Computed values

According to r2SCAN meta-GGA, trigonal Co1 P2 V1 (P-3m1, trigonal) (no spin) has an average volume per atom of 13 Å3/atom.

At the r2SCAN meta-GGA level, cubic Nb1 O6 Ra2 Sc1 (Fm-3m, cubic) shows a theoretical bandgap energy of 3.2 eV.